Calculations on Mo(CO)6 adsorbed on a full inhibitor layer of (dimethylamino)trimethylsilane (bound by SiMe3(NMe2) + H* → SiC3H9* + C2H7N; 2.8 per nm²) on a-SiO₂ with an OH site density of 4.1 sites/nm² (1.45 nm² cell) with transition-state theory on r2SCAN+rVV10 (remark: not checked against measurements; one patch of a glass that a learned potential made; the slab has a lower form; with estimated vibrations) yield an Arrhenius activation energy of molecular desorption at 250 °C of 0.43 eV, a log10 A (s⁻¹), molecular desorption, 250 °C of 16.4, a log10 k_des (k_des in s⁻¹) for desorption of the intact molecule at 150 °C of 11.2, a log10 k_des (k_des in s⁻¹) for desorption of the intact molecule at 250 °C of 12.3 and a log10 k_des (k_des in s⁻¹) for desorption of the intact molecule at 350 °C of 12.9.